Crystal, Functional, Remark, Result
a single Co adatom on Cu(100) with Ir in a quarter of its top layer, r2SCAN+rVV10, "the adatom is partly embedded, or the surface buckles under it; the added element's arrangement is assumed", distance to the nearest Ir atom (at its lowest site) 2.38 Å; height above the clean surface's outermost atom (at its lowest site) 1.49 Å; Bader charge (at its lowest site) 0.27 e; magnitude of its Hirshfeld spin moment (at its lowest site) 2.19 μB
one adsorbed Ni atom on an Ir(110) substrate, DFT-PBEsol, -, distance to the nearest Ir atom (at the easiest hop's saddle) 2.34 Å; height above the clean surface's outermost atom (at the easiest hop's saddle) 1.14 Å; Bader charge (at the easiest hop's saddle) 0.23 e; magnitude of its Hirshfeld spin moment (at the easiest hop's saddle) 0.00 μB